First-principles data

Q: What does PET-OMAD-S (machine-learned potential) give for Al₂Ga₃InN₆ in Cm?
A: The elastic Debye temperature θ_D is 588.4 K.

Q: What does GGA-PBEsol give for AgCu₃ in I4/mmm?
A: The lowest zone-centre optic mode frequency (negative when imaginary) is 126.8 1/cm.

Q: What does DFT-LDA give for ordered YNiGe₀.₅Si₀.₅ in P6̄m2?
A: The lowest zone-centre optic mode frequency (negative when imaginary) is 69.46 1/cm.

Task: estimate the HSE result for PbP2Te4 in R-3m (on the lattice of PbAs2Te4).
Answer: calculated E_g 0.59 eV

Q: What does HSE give for AuLaS₂ in Pnnm?
A: The calculated min. direct gap is 2.479 eV.

Q: What does GGA-PBEsol give for O₂Sn in Pnma (using the TiO₂ cell parameters)?
A: The lowest zone-centre optic mode frequency (negative when imaginary) is 78.20 1/cm, the average high-frequency dielectric constant is 4.197 and the mean long-wavelength refractive index is 2.049.
As measured, unstrained O2Sn (rutile, P42/mnm) has an electronic permittivity of 3.92 (low temperature) and a refractive index of 2.006.

Task: estimate the r²SCAN result for NiAg8 in I4/mmm (remark: doubtful: the k-mesh, or the interpolation on it, may be too coarse).
Answer: a-axis lattice constant 8.612 angstrom and unit cell dimension c 4.000 angstrom

Q: What does LAK give for GaNTi₆ in R3̄?
A: The ΔH_f is -0.63 eV atom⁻¹.